r2SCAN on r2SCAN+rVV10 geometries predicts that a surface Si atom (bonded to H and 2 Si, and to O of the adsorbate; 0.1 Å above the adsorbate-free surface's top heavy atom) beside reacted MoOCl4 (split into Cl4Mo (on H) and O (on Si)) on silicon (100) surface in the 2×1 reconstruction with one hydrogen atom bonded to each dimer atom (coverage 0.85 per nm²) (remark: other products may be lower) has a Bader charge of Si (ground state) of 1.43 e and a Bader charge of Si (with the core hole, counting its charge) of 0.46 e.